1. cubic PdAgZnAl in P-43m, No. 215: HSE06 hybrid DFT computed bandgap 0.00 eV
2. antifluorite Mg2Si: HSE06@PBE computed bandgap 0.60 eV; vs expt.: band gap 0.78 eV (antifluorite, indirect, extrapolated to 0 K, electrical measurements)
3. rhombohedral In2S2Te in R3m, No. 160, -0.75% uniaxial strain parallel to [0001]: HSE06+D3(BJ) computed bandgap 0.00 eV
4. tetragonal Ba2RuFeO6 in I4/mmm, No. 139: HSE06 hybrid DFT computed bandgap 1.37 eV
5. B5N3As2 in Cm: r2SCAN+D3(BJ) computed bandgap 0.22 eV
6. corundum-type In2O3 in R-3c, +2.25% shear strain between [0001] and [1-100]: r2SCAN0 computed bandgap 3.87 eV; vs expt.: unstrained In2O3 (corundum type, R-3c): band gap 3.0 eV (approximate)
7. cubic RuNiPtTi in F-43m, No. 216: DFT (PBEsol) computed bandgap 0.00 eV
8. tetragonal YLuBi in P4/nmm, No. 129, at the lattice parameters of YLuSb: DFT (PBEsol) computed bandgap 0.00 eV
9. tetragonal Au2In4Sn in I4mm, No. 107, ε = -3.6% along [001], all other strain components zero: DFT (PBEsol) computed bandgap 0.00 eV
10. FeCo2B in Pnma, -0.5% biaxial strain in the (100) plane: r2SCAN meta-GGA computed bandgap 0.00 eV
11. tetragonal PtAg6 in I4/mmm, No. 139, at the lattice parameters of NiAg6: HSE06 hybrid DFT computed bandgap 0.00 eV
12. monoclinic Ta2HgBr6 in C2/m, No. 12: HSE06+D3(BJ) computed bandgap 0.00 eV